DFT results

N12 gives Cl substituting for O in Mg3ZnO4 in P-43m (1 in 16) a substitutional energy of 3.96 eV.

DFT-r2SCAN predicts that Be substituting for Ga (next to 3 As and 1 P) in Ga8PAs7 in I-42m (1 in 16) has a substitutional energy of 0.82 eV.

DFT-PBEsol predicts that Ir substituting for Co in tetragonal Co-Sn compound CoSn<sub>2</sub> in #140 (site fraction 1/8) has a substitutional energy of -0.37 eV.

PET-OMAD-S (machine-learned potential) gives I substituting for Te (site 1 of 3) in monoclinic Hg<sub>6</sub>SeTe<sub>5</sub> in #3 (site fraction 1/10) a substitutional energy of -0.42 eV.

DFT-PBEsol predicts that Mn substituting for Nb (site 2 of 4) in orthorhombic Ti-Ta-Nb compound TiTaNb<sub>6</sub> in #38 (site fraction 1/24) has a substitutional energy of 0.09 eV.

DFT-HSE06 gives B substituting for C in orthorhombic Si<sub>4</sub>CGe<sub>3</sub> in #25 (site fraction 1/4) (remark: doubtful: it includes the strain energy of another functional's geometry) a substitutional energy of -0.55 eV.

r²SCAN+D3(BJ) predicts that In substituting for Nb in monoclinic lithium niobium oxide Li<sub>2</sub>NbO<sub>3</sub> in #12 (site fraction 1/6) has a substitutional energy of 2.67 eV.

DFT-HSE06 predicts that Hf substituting for Zr in Zr2CuAl5 in Pbam (1 in 8) has a substitutional energy of 0.42 eV.

r²SCAN+rVV10 gives Ni substituting for Au in tetragonal Hf-Au-Ag compound HfAuAg in #129 (site fraction 1/8) a substitutional energy of 0.77 eV.

MACE-MPA-0 (machine-learned potential) gives Hf substituting for Y in cubic Y-Pd-Zn compound YPdZn<sub>4</sub> in #216 (site fraction 1/4) (remark: doubtful: the cells may differ in a second way, such as a distortion that only some of them made, so their differences needn't come from the stated change) a substitutional energy of 0.90 eV.

DFT-HSE06 gives Sr substituting for Ca in 6R-CaSi<sub>2</sub> (site fraction 1/8) (remark: doubtful: it includes the strain energy of another functional's geometry) a substitutional energy of 0.11 eV.

MACE-MPA-0 (machine-learned potential) gives Cu substituting for Ir (next to 4 Ir and 8 Ta) in orthorhombic Ta-W-Ir compound Ta<sub>3</sub>WIr<sub>4</sub> in #47 (site fraction 1/16) a substitutional energy of 1.44 eV.

r²SCAN+rVV10 predicts that Cl substituting for O (site 1 of 2) in trirutile V<sub>2</sub>WO<sub>6</sub> (site fraction 1/24) has a substitutional energy of 3.24 eV.

PET-OMat-S+D3(BJ) (machine-learned potential) predicts that Cl substituting for S (site 2 of 3) in monoclinic Pt<sub>2</sub>V<sub>2</sub>S<sub>3</sub>Se<sub>5</sub> in #8 (site fraction 1/6) has a substitutional energy of 0.13 eV.

r²SCAN+SOC predicts that Sc substituting for Nb in Zr4NbAu3 in P4/mmm (1 in 4) (remark: doubtful: it includes the strain energy of another functional's geometry) has a substitutional energy of 0.27 eV.

GAM gives Cl substituting for S (next to 2 In and 1 Sc) in ScInS3 in Cc (1 in 18) (remark: doubtful: it includes the strain energy of another functional's geometry) a substitutional energy of 0.27 eV.

vdW-DF-cx gives Pt substituting for Cu in cuprite (Cu<sub>2</sub>O) (site fraction 1/16) (remark: doubtful: it includes the strain energy of another functional's geometry) a substitutional energy of 0.99 eV.

PET-OMat-S (machine-learned potential) gives C substituting for N (site 1 of 4) in InAl3N4 in P21 (1 in 16) a substitutional energy of 4.10 eV.

MACE-MPA-0 (machine-learned potential) gives S substituting for O in CsRbSn2O3 in R-3m (1 in 12) a substitutional energy of 2.17 eV.

DFT-PBEsol predicts that Ir substituting for Pt in cubic Ti-Pt compound Ti<sub>3</sub>Pt in #223 (site fraction 1/8) has a substitutional energy of 0.37 eV.

DFT-PBEsol gives Ga substituting for Ni in inverse spinel Fe<sub>2</sub>NiO<sub>4</sub> in #74 (site fraction 1/4) (remark: doubtful) a substitutional energy of -1.37 eV.

DFT-PBEsol predicts that Ag on the Au site in Hf2AuN in #194 (1 in 8) has a substitutional energy of 0.89 eV.

DFT-HSE06 predicts that Pb substituting for Ta in tetragonal tantalum silicide Ta<sub>2</sub>Si in #140 (site fraction 1/16) has a substitutional energy of 4.02 eV.

BEEF-vdW predicts that Pb substituting for Al in chalcopyrite AlAgSe<sub>2</sub> (site fraction 1/10) (remark: doubtful: it includes the strain energy of another functional's geometry) has a substitutional energy of 2.02 eV.

MACE-MPA-0 (machine-learned potential) predicts that Al substituting for Ge (6-fold site) in rhombohedral BaGe<sub>7</sub>P<sub>12</sub> in #148 (site fraction 1/14) has a substitutional energy of -0.90 eV.

DFT-HSE06 predicts that Pd substituting for Pt in orthorhombic Pt-Zn compound PtZn<sub>3</sub> in #59 (site fraction 1/8) has a substitutional energy of 0.19 eV.

MACE-MPA-0 (machine-learned potential) gives As substituting for Fe in orthorhombic Fe-Sn compound FeSn<sub>2</sub> in #69 (site fraction 1/12) a substitutional energy of 0.88 eV.

DFT-HSE06 gives Sb substituting for Pb (next to 1 S and 5 Te) in Pb6STe5 in P-1 (1 in 12) (remark: doubtful: it includes the strain energy of another functional's geometry) a substitutional energy of 1.52 eV.

DFT-r2SCAN gives Cu substituting for Fe (next to 8 Fe) in Fe3Al in Fm-3m (1 in 24) a substitutional energy of 0.60 eV.

HSE06+D3(BJ) gives P substituting for S (next to 2 Pt and 1 Zr) in monoclinic Pt<sub>3</sub>ZrS<sub>3</sub>Se<sub>5</sub> in #6 (site fraction 1/6) (remark: doubtful: it includes the strain energy of another functional's geometry) a substitutional energy of 1.52 eV.

BEEF-vdW gives Pd substituting for Rh (next to 6 Sc and 2 Zr) in Sc5ZrRh6 in C2/m (1 in 18) (remark: doubtful: it includes the strain energy of another functional's geometry) a substitutional energy of 0.43 eV.

DFT-HSE06 gives Zn substituting for Ga in Sc4Rh2PtGa in R-3m (1 in 4) a substitutional energy of 0.42 eV.